DFT results

formula	system	functional	remark	result
nonpolar orthorhombic Pbcn polymorph of Hf0.5Zr0.5O2 at cation fractions of 6.25% Y and 6.25% Ta	film constrained in plane to the (001) net of the polar phase, biaxially strained by -2%, own lowest-energy orientation, alloy modeled by one Hf14Zr14Y2Ta2O64 SQS	r2SCAN+rVV10	-	mean qB(Y) 2.26 e; mean qB(Hf) 2.73 e; mean qB(Zr) 2.70 e; mean qB(Ta) 3.05 e; mean qB(O) -1.35 e
Zr diffusion along the Σ5 (210)[001] symmetric tilt grain boundary in fcc Al	-	RPBE	the same calculation in r2SCAN missed its lab check; may depend on the cell's width	Zr interstitial/interstitialcy migration energy, [1-20] direction 1.30 eV